| crystal | case | functional | remark | segregation energy from its most stable site in bulk W (negative if bound) [eV] |
|---|---|---|---|---|
| oxygen as an interstitial impurity at the asymmetric 35.4° Σ27 boundary (1 4̄ 1)∥(1̄1 4̄ 5) of bcc tungsten | site ranked 2 of 88 by stability with a machine-learned interatomic potential (1 = most stable), 0.78 solute atoms/nm² | DFT (PBEsol) | not checked against measurements; the solute changed the boundary's structure | -3.21 |